| crystal | space group | theory | lightness in the CIE L*a*b* color space | CIELAB a* | yellowness (b*) | C* value in CIELAB color space |
|---|---|---|---|---|---|---|
| HfIr6Zn5 | Cmmm | r2SCAN meta-GGA | 74 | 0.00 | 0.00 | 0.00 |